Computed values

With rev-vdW-DF2, we obtain for TaI$_{5}$ adsorbed on the Al-terminated (110) face of Al$_{3}$Ta after preadsorption of 3.6 CH$_{3}$CH(CH$_{2}$)CH$_{3}$ species per nm² (surface cell area 1.4 nm²) (remark: the layer rearranges into a higher form than its reference, and a lower one may exist) a max. Ta-I bond length (adsorbate) of 2.72 angstrom.